DFT results

According to DFT (r2SCAN), YCoC2 [Amm2] has a resistivity at 300 K (a) of 49 μΩ cm, a resistivity at 300 K (b) of 75 μΩ cm and a resistivity at 300 K (c) of 57 μΩ cm.

According to r2SCAN+SOC, mobile electrons in tetragonal Li4UO5 [I4/m, no. 87] (remark: The electrons are so heavy that they may hop rather than move in bands, which the calculation assumes) has a Seebeck coefficient at 900 K (doping 1e+18 per cm³) of -855 μV/K, a Seebeck coefficient at 900 K (doping 1e+19 per cm³) of -662 μV/K, a Seebeck coefficient at 900 K (doping 1e+20 per cm³) of -464 μV/K and a Seebeck coefficient at 900 K (doping 1e+21 per cm³) of -262 μV/K.

According to HSE06+SOC, K4CdAs2 [R-3m] has a undoped Seebeck coefficient (a, 900 K) of -599 μV/K and a undoped Seebeck coefficient (c, 900 K) of -699 μV/K.

At the DFT (r2SCAN) level, σ-Ta2Al (for T = 600 K) (remark: metallic, and in good metals electrons carry most of the heat; the lattice part leaves out scattering by electrons, so may be too high) shows a lattice thermal conductivity within one 100 nm grain (a) of 4.3 W/(m K), a lattice thermal conductivity within one 100 nm grain (b) of 4.3 W/(m K) and a lattice thermal conductivity within one 100 nm grain (c) of 9.9 W/(m K).

At the r2SCAN+U level, tetragonal CaMg30VO32 [P4/mmm, no. 123] shows a formation energy of -3.01 eV/atom.

At the r2SCAN+SOC level, valence-band holes in monoclinic strontium hexahydroxozincate [P21/c, no. 14] (remark: The holes are so heavy that they may hop rather than move in bands, which the calculation assumes) shows a Seebeck coefficient at 600 K (doping 1e+18 per cm³) of 761 μV/K, a Seebeck coefficient at 600 K (doping 1e+19 per cm³) of 562 μV/K, a Seebeck coefficient at 600 K (doping 1e+20 per cm³) of 364 μV/K and a Seebeck coefficient at 600 K (doping 1e+21 per cm³) of 166 μV/K.

According to r2SCAN and r2SCAN+rVV10, hexagonal Cs3Er2I9 [P63/mmc, no. 194] has a static dielectric constant of 7.5.

At the HSE06+SOC level, electrons in Cu2GaBSe4 [I-4] shows a Seebeck coefficient at 300 K (doping 1e+18 per cm³) of -258 μV/K, a Seebeck coefficient at 300 K (doping 1e+19 per cm³) of -98 μV/K and a Seebeck coefficient at 300 K (doping 1e+20 per cm³) of -59 μV/K.